First-principles data

CoAsTe [P2$_1$3] by r2SCAN => electron effective mass m* 2.17 m0
cubic monocalcium silicate perovskite [Pm$\bar{3}$m], Pd$_\text{Ca}$ defect, 1 in 8 by LMBJ => net spin magnetization integrated over the cell 2 μB, maximum site-projected spin moment 1.538 μB
Ba$_2$AlGa$_3$Se$_8$ (barium aluminum gallium selenide) [Pm] by PET-MAD-S 1.6 (machine-learned potential) => bulk modulus B 30 GPa
Cu$_3$AlS$_4$ (copper aluminum sulfide) [I$\bar{4}$2m], neutral Al$_\text{Cu}$ defect (site 1 of 2), 40-atom cell by vdW-DF3-opt2 => density of electronic states g(E) within roughly 0.4 eV on either side of the Fermi level 0.567 states/eV per atom
EuH2 [Pnma], (010) surface, 5.4 Å film by r2SCAN => ionization potential (IP) 1.74 eV
ZrCu3 [C2/m] by HSE06 => density of electronic states g(E) within roughly 0.4 eV on either side of the Fermi level 0.666 states/eV per atom
α-Cs2CdI4 [P21/m], neutral I vacancy (4-fold site), 28-atom cell, from the pure elements by PBEsol => formation enthalpy 2.68 eV
intermetallic TiIr$_2$RhAl$_4$ [R$\bar{3}$m], Ge$_\text{Al}$ defect (8-fold site), 1 in 16 by r2SCAN+D3(BJ) (remark: not the ground state) => density of electronic states g(E) within roughly 0.4 eV on either side of the Fermi level 0.448 states/eV per atom, spin polarization ratio near the Fermi energy 19.31 %, net spin magnetization integrated over the cell 3.475 μB, maximum site-projected spin moment 0.754 μB
Pt5Ni7 [C2/m] by HISS => density of electronic states g(E) within roughly 0.4 eV on either side of the Fermi level 0.253 states/eV per atom, spin polarization ratio near the Fermi energy -10.71 %, maximum site-projected spin moment 1.267 μB
intermetallic NiAl$_4$ [I4/mmm], neutral Ni$_\text{Al}$ defect (13-fold site), 45-atom cell, Al-rich by LDA (remark: doubtful: it includes the strain energy of another functional's geometry) => formation enthalpy 1.02 eV
AuAg2 [Immm], (100) surface, 8.5 Å film by r2SCAN (remark: doubtful) => density of electronic states g(E) within roughly 0.2 eV on either side of the Fermi level 0.269 states/eV per atom
delafossite copper(I) aluminate [R$\bar{3}$m], As$_\text{O}$ defect, 1 in 14 by r2SCAN+D3(BJ)-ATM => net spin magnetization integrated over the cell 1 μB, maximum site-projected spin moment 0.209 μB